Simulation summary

Q: What does HSE06 give for rhombohedral BaIrAs₂ (R3̄m)?
A: The calculated band gap is 0.00 eV.

Q: What does HSE06 give for tetragonal Ce₃Ni₂O₆ (I4/mmm)?
A: The density of states within about 0.4 eV of the Fermi level is 0.198 states/eV per atom, the spin polarisation near the Fermi level is 98.72 % and the largest spin moment on one atom is 0.841 μB.

Q: What does r2SCAN give for orthorhombic gallium(II) sulfide (Pnnm) (+2% [100] uniaxial strain, lateral dimensions fixed)?
A: The energy relative to the unstrained cell is 1.073 meV/atom and the uniaxial stress, positive in tension is 0.753 GPa.

Task: estimate the OFR2 result for tetragonal NbPtCu₂ (P4/mmm).
Answer: density of states within about 0.2 eV of the Fermi level 1.171 states/eV per atom and mean Fermi velocity 2.999 10⁵ m/s

Task: estimate the PBEsol result for tetragonal MgPbHg₂S₄ (I4̄2m).
Answer: elastic Debye temperature 118.3 K

Task: estimate the SevenNet-0 (machine-learned potential) result for GaAl3N3As (Cm) (at 8 GPa).
Answer: volume 12.9 Å³ per atom

Task: estimate the r2SCAN result for pyrochlore lutetium titanate (biaxially strained by +1% in the (001) plane, cell otherwise fixed).
Answer: mean distance to the nearest neighbour 2.019 Å, shortest distance from O to its first shell of neighbours 1.958 Å and longest distance from O to its first shell of neighbours 2.179 Å

Task: estimate the revTPSS result for orthorhombic ordered Mg₀.₇₅Zn₀.₂₅O (Cmmm) (remark: doubtful: it includes the strain energy of another functional's geometry).
Answer: formation energy -2.43 eV per atom

Q: What does PBEsol give for monoclinic CdSnS₂ (C2/m) ((001) in-plane biaxial strain of +2.4%) (remark: without LO-TO splitting)?
A: The highest zone-center phonon is 240 cm⁻¹.

Task: estimate the HSE06 result for rhombohedral In₅NP₂As₂ (R3m) ((0001) in-plane biaxial strain of -0.8%).
Answer: calculated band gap 0.00 eV

Q: What does PBEsol+U give for hexagonal CaZnOTe (P6₃mc)?
A: The electron effective mass is 0.25 electron masses.

Task: estimate the PBEsol result for cubic TiCu₂Al (Fm3̄m) (ε_[110] = +1.5%, uniaxial).
Answer: density of states within about 0.2 eV of the Fermi level 0.426 states/eV per atom, mean Fermi velocity 4.925 10⁵ m/s, energy relative to the unstrained cell 1.365 meV/atom and uniaxial stress, positive in tension 2.438 GPa

Task: estimate the r2SCAN result for orthorhombic Ta₂TiVC₄ (Pmm2).
Answer: density of states within about 0.2 eV of the Fermi level 0.749 states/eV per atom

Q: What does PBEsol give for tetragonal ordered In₀.₈Al₀.₂N (I4̄m2)?
A: The bulk modulus is 147 GPa.

Q: What does r2SCAN give for SnSi7 (R3) (on the lattice of GeSi7)?
A: The density of states within about 0.2 eV of the Fermi level is 0.062 states/eV per atom.

Task: estimate the r2SCAN result for hexagonal BaPbSe₂ (P6₃/mmc) (cell parameters taken from BaCaSe₂).
Answer: lowest optical phonon at the zone centre (negative if imaginary) 34.49 cm⁻¹